Simulation summary

Task: estimate the r2SCAN on HSE06 geometries result for Si on Hf's site next to a vacancy of O in monoclinic HfO2 (P21/c) (charge -1, spin 1/2, on the O site with 3 Hf at a mean 2.08 Å, about C1 symmetry, nucleus: Hf with 6 O at 2.02 to 2.27 Å and 1 Si at 2.75 Å, 2.75 Å from the atom with the most spin) (remark: the isotropic part lacks core polarization).
Answer: ¹⁷⁷Hf isotropic hyperfine parameter a_iso 43.8 MHz and b(¹⁷⁷Hf) in A∥ = a + 2b 7.56 MHz